Calculated properties

PBEsol gives Al3 In1 O6 [R3] (ε_biax = +1.6% in the (0001) plane) a strain along the (0001) plane normal of -0.994 %.

AM05 gives Pt2GeSi [Pmn21] (+1.5% biaxial strain in the (010) plane, other dimensions held) a density of states within about 0.2 eV of the Fermi energy of 0.260 states/eV per atom.

PBE predicts that Ba1 Mn2 P2 [I4/mmm] has a computed band-gap energy of 0.00 eV.

GFN1-xTB (tight binding) gives Pb5STe4 [I4/mmm] (+2% biaxial strain in the (001) plane) a cell volume per atom of 29.9 Å3/atom.

r²SCAN gives Ba2 O6 Sn1 Zr1 [Fm-3m] a heat of formation of -3.06 eV per atom.

HSE06@PBE predicts that wurtzite AlSb [P63mc] (ε_biax = +2% in the (10-10) plane) has a computed Eg (direct) of 1.434 eV. Experiment gives unstrained AlSb (F-43m) a smallest direct gap of 2.3 eV (300 K).

HSE06@PBE gives Bi1 Br6 Cs2 Tl1 [Fm-3m] (ε_biax = -1.6% in the (001) plane) a computed band-gap energy of 2.02 eV.

HSE06@PBE predicts that Cs2 Nb1 O6 Ta1 [Pmm2] (ε_biax = -3.6% in the (001) plane) has a computed Eg (direct) of 4.047 eV.

PBE predicts that Cs1 In1 O1 S1 [Pmm2] has an effective mass of electrons of 0.29 mₑ.

PET-OMAD-S (machine-learned potential) predicts that cubic Na3SbSe4 [I-43m] has a minimum optical phonon frequency ω_min at the Γ point (imaginary modes negative) of 60.91 cm^-1.

PET-OMAD-S+D3(BJ) (machine-learned potential) predicts that Al3 As2 In1 N2 [C2] has a cell volume per atom of 16.2 Å3/atom.

LDA gives an ultrathin sheet of Ge3 O9 Sb2 (+1% in-plane uniaxial strain perpendicular to the shortest lattice vector) an effective mass of electrons of 5.48 mₑ.

vdW-DF-cx predicts that a sheet of Pb2SSe (+2% biaxial strain in its plane) has a computed Eg (direct) of 1.446 eV.

MS2 gives Ge1 Si1 Zr1 [F222] (remark: doubtful: it includes the strain energy of another functional's geometry) a heat of formation of -0.55 eV per atom.

PBE predicts that HfTi4Se10 [P-3m1] (+1.2% biaxial strain in the (0001) plane) has a density of states within about 0.4 eV of the Fermi energy of 0.293 states/eV per atom.

MACE-MPA-0 (machine-learned potential) predicts that Nb1 O6 Sr2 Ti1 [P4/mmm] (ε_biax = -3% in the (001) plane) has a cell volume per atom of 12.5 Å3/atom.

MACE-MPA-0 (machine-learned potential) predicts that Co2 Pd1 Si6 [Immm] has a GH of 39.41 GPa and a Young's modulus (Voigt–Reuss–Hill average) of 109.5 GPa.

PBEsol gives Co1 Ni3 [R-3m] (-0.5% uniaxial deformation along [0001]) a cell volume per atom of 10.3 Å3/atom.

BLYP predicts that Fe6 Ni1 Pt1 [P-6m2] has a net magnetization of 0.83 μ_B/atom.

PBE gives Ba2 O6 Sc1 Ta1 [Amm2] (remark: doubtful) a hole eff. mass (directional harmonic avg.) of 1.633 mₑ.

HSE06@PBE gives BaSrHf2O6 [P4/mmm] (+4.5% shear strain between [001] and [110]) a computed band-gap energy of 5.21 eV.

BLYP gives Mg2 O1 S1 [P4/mmm] (ε_biax = -0.5% in the (001) plane) a cell volume per atom of 14.6 Å3/atom.

HSE06 gives O7 Sc2 Si2 [C2/m] (cell parameters taken from Er2Si2O7) a computed band-gap energy of 5.67 eV.

PBEsol gives Nb2 Pd3 S8 [Pbam] (cell parameters taken from Pd3Nb2Se8) (remark: doubtful: a control may not isolate what it is meant to, or may not be quite as described) a hole eff. mass (directional harmonic avg.) of 0.864 mₑ.

PBEsol predicts that Mn1 Te2 Zn1 [P-3m1] (remark: not the ground state) has a cell volume per atom of 22.8 Å3/atom.

PBEsol predicts that Cd1 Hg1 Te4 Zn2 [R3m] (ε_biax = +2.25% in the (0001) plane) (remark: doubtful: the gap is so narrow that the bands may be inverted) has an effective mass of electrons of 0.02 mₑ.

HSE06 predicts that a sheet of SnSiSSe3 (on the lattice of SnGeSSe3) has a computed band-gap energy of 0.74 eV.

vdW-DF-cx gives a sheet of WMoS2Te2 (+3% biaxial strain in its plane) an effective mass of electrons of 0.39 mₑ.

PBEsol gives Mn1 Ni1 O6 Y2 [P-6m2] a cell volume per atom of 12.0 Å3/atom.

PBE predicts that Mn6Ni16Si7 [Fm-3m] has a maximum atom-resolved spin moment of 3.470 μB.

LDA gives Pb1 Se1 Te1 Zn1 [Fmmm] a density of states within about 0.2 eV of the Fermi energy of 0.349 states/eV per atom.

PBEsol gives As2 Mg1 Si1 [Pna21] a hole eff. mass (directional harmonic avg.) of 0.285 mₑ.